[r2SCAN meta-GGA] tetragonal LiEuTeF in #129: volume per atom = 22 A^3/atom
[r²SCAN+SOC] CdZn2SeTe2 in C222 (remark: doubtful: it includes the strain energy of another functional's geometry): ΔHf = -0.5 eV per atom
[MS2] orthorhombic Pt3Rb2Se2S2 in #65, 2/2 superlattice: theoretical band gap = 1.4 eV
[SevenNet-0 (machine-learned potential)] GdErB3C2 in Pmmm, 2 + 2 superlattice: B0 = 115 GPa
[r2SCAN meta-GGA] cubic In2Pt in #225: cell length a = 6.406 Å, crystallographic density Dx = 10.73 g/cc, average nearest-neighbor distance = 2.774 Å, mean nearest-neighbour (NN) distance of indium for a coordination number of 4 = 2.774 Å; vs measured: a = 6.366 Å (cubic), density = 10.94 g/cm³ (damiaoite, given as specific gravity)
[DFT (PBEsol)] Co2Cu in I4/mmm: DOS within ~0.4 eV of EF = 1.012 states/eV per atom, electron spin polarization in an energy window around EF = -55.70 %, maximum local spin moment = 1.500 Bohr magnetons, magnetocrystalline anisotropy per atom (positive favours an easy axis over an easy plane) = -0.051 meV/atom, MCA energy density (+ easy axis, − easy plane) = -0.764 MJ/m³, orbital moment of the most magnetic element = 0.061 Bohr magnetons
[MACE-MPA-0 (machine-learned potential)] orthorhombic Co4NbMn in #51, 2/2 superlattice: volume per atom = 12 A^3/atom
[PET-OMat-S (machine-learned potential)] hexagonal InPd2CoSb in #187: volume per atom = 18 A^3/atom